{"formula": "rhombohedral Sb", "case": "(112̄0) slab, 4.3 Å film", "measured": "Sb (rhombohedral, R-3m): work function 4.6 eV", "xc": "PBEsol", "work function [eV]": 4.29}
{"formula": "ordered W₀.₅Mo₀.₅Te₂", "sg": "Pmn2₁, #31", "case": "2D sheet, 2 layers", "xc": "LDA", "work function [eV]": 4.62}
{"formula": "InSb", "case": "(100)-oriented film, about 8 Å thick, with Bi for the outermost Sb", "xc": "PBE", "work function [eV]": 4.28}
{"formula": "Hg₂La", "sg": "P6/mmm, #191", "case": "(112̄0) slab, 5.0 Å film", "xc": "LDA", "work function [eV]": 4.05}
{"formula": "ZrTe₂", "sg": "P3̄m1, #164", "case": "2D sheet, 3 layers", "xc": "LDA", "work function [eV]": 5.15}
{"formula": "AlFe₃", "case": "(110)-oriented film, about 8 Å thick, with Ru for the outermost Fe", "xc": "PBEsol", "work function [eV]": 4.82}
{"formula": "L10 PtNi", "sg": "P4/mmm, #123", "case": "(1 1 0) slab, 7.6 Å film", "xc": "PBEsol", "work function [eV]": 5.39}
{"formula": "rock-salt YAs", "sg": "Fm3̄m, #225", "case": "(0 0 1) slab, 8.7 Å film", "xc": "PBEsol", "remark": "doubtful", "work function [eV]": 3.82}
{"formula": "Ti₂Hf", "sg": "C2/m, #12", "case": "(1 1 0) slab, 8.8 Å film", "xc": "LDA", "work function [eV]": 3.77}
{"formula": "NiFeAs₄", "sg": "R3̄m, #166", "case": "(112̄0) slab, 6.1 Å film", "xc": "RPBE", "remark": "doubtful", "work function [eV]": 4.71}
{"formula": "GaMnGe", "sg": "P4/nmm, #129", "case": "(1 0 0) slab, 3.9 Å film", "xc": "PBE", "work function [eV]": 4.39}
{"formula": "PtGe₂", "sg": "Pnnm, #58", "case": "(0 1 0) slab, 6.2 Å film", "xc": "optB86b-vdW", "work function [eV]": 4.77}
{"formula": "Ti3MoN2", "sg": "Imm2", "case": "(010) surface, 8.3 Å film", "xc": "LDA", "work function [eV]": 3.83}
{"formula": "FeCo", "case": "(110)-oriented film, about 8 Å thick, with Pt for the outermost Fe", "xc": "PBE", "work function [eV]": 5.25}
{"formula": "CoRh", "sg": "R3̄m, #166", "case": "(112̄0) slab, 3.9 Å film", "xc": "PBEsol", "work function [eV]": 4.41}
{"formula": "LaNi2Si", "sg": "R-3m", "case": "(11-20) surface, 4.0 Å film", "xc": "r2SCAN", "work function [eV]": 3.57}
{"formula": "ordered ReSi₀.₅Ge₀.₅", "sg": "P2₁, #4", "case": "(1 0 0) slab, 14.5 Å film", "xc": "PBEsol", "work function [eV]": 4.59}
{"formula": "MoP", "sg": "P6₃/mmc, #194", "case": "(101̄0) slab, 8.3 Å film", "xc": "PW91", "work function [eV]": 4.79}
{"formula": "MoTaN₂", "sg": "P3m1, #156", "case": "(112̄0) slab, 9.2 Å film", "xc": "PBEsol", "work function [eV]": 3.90}
{"formula": "Zr2CO", "sg": "P4/mmm", "case": "(110) surface, 4.6 Å film", "xc": "r2SCAN", "work function [eV]": 2.40}
{"formula": "TiSi", "sg": "Cmmm, #65", "case": "(1 0 0) slab, 10.8 Å film", "xc": "r²SCAN+rVV10", "work function [eV]": 3.92}
{"formula": "PdSeS", "sg": "Pca2₁, #29", "case": "(1 0 0) slab, 11.6 Å film", "xc": "PBEsol", "work function [eV]": 4.71}
{"formula": "Co", "sg": "Fm3̄m, #225", "case": "(0 0 1) slab, 7.0 Å film", "measured": "Co (fcc, Fm-3m): work function 5 eV", "xc": "revPBE", "work function [eV]": 3.99}
{"formula": "MoNb", "sg": "Cmmm, #65", "case": "(0 1 0) slab, 9.2 Å film", "xc": "AM05", "work function [eV]": 4.04}